With r2SCAN+D3(BJ)+SOC, we obtain for monoclinic InBiS (indium bismuth sulfide) (C2/m, #12) a formation energy from the elements of -0.5 eV atom⁻¹.
Calculations on orthorhombic Ti$_{2}$TaVO$_{8}$ (titanium tantalum vanadium oxide) (Imm2, #44) with DFT (r2SCAN) yield a formation energy from the elements of -3.1 eV atom⁻¹.
With r2SCAN+SOC, we obtain for tetragonal intermetallic YPt$_{2}$Cu$_{2}$ (I4/mmm, #139) (remark: doubtful: it includes the strain energy of another functional's geometry) a formation energy from the elements of -0.6 eV atom⁻¹.
Calculations on tetragonal CdZnPb$_{2}$As$_{4}$ (cadmium zinc lead arsenide) (I$\bar{4}$, #82) with PET-OMAD-S (machine-learned potential) yield a formation energy from the elements of 0.1 eV atom⁻¹.
Calculations on IrCu3Al6 (P3m1) with hybrid DFT (HSE06) (remark: doubtful: it includes the strain energy of another functional's geometry) yield a formation energy from the elements of -0.5 eV atom⁻¹.
With SOGGA, we obtain for Fe9Se2S6 (I4/mmm) (remark: doubtful: it includes the strain energy of another functional's geometry) a formation energy from the elements of -0.4 eV atom⁻¹.
Calculations on orthorhombic intermetallic Hf$_{3}$TiIn (Cmcm, #63) with r2SCAN+SOC (remark: doubtful: it includes the strain energy of another functional's geometry) yield a formation energy from the elements of -0.1 eV atom⁻¹.
With SOGGA, we obtain for Sr2ScBiO6 (R-3) a formation energy from the elements of -2.5 eV atom⁻¹.
With DFT (PBEsol), we obtain for tetragonal intermetallic Mg$_{4}$NiCu (P4/mcc, #124) a formation energy from the elements of -0.1 eV atom⁻¹.
Calculations on orthorhombic V$_{3}$C (vanadium carbide) (Pmmn, #59) with DFT (PBEsol) yield a formation energy from the elements of -0.4 eV atom⁻¹.
With BEEF-vdW, we obtain for rhombohedral Tl$_{2}$MnGeCl$_{6}$ (R$\bar{3}$, #148) (remark: not the ground state; doubtful: it includes the strain energy of another functional's geometry) a formation energy from the elements of -1.1 eV atom⁻¹.
With r2SCAN+D4, we obtain for In2Sb4S8ClF (Cm) (remark: doubtful: it includes the strain energy of another functional's geometry) a formation energy from the elements of -0.7 eV atom⁻¹.